PET-MAD-S 1.6 (machine-learned potential) gives monoclinic cadmium diarsenide (1 0 0) (space group P2₁/c, #14) (d_slab = 9.6 Å) an E_surf of 0.35 J/m2.

PET-MAD-S 1.6 (machine-learned potential) predicts that orthorhombic Au₃CuIn (1 0 0) (space group Pmmn, #59) (d_slab = 8.3 Å) has an E_surf of 0.85 J/m2.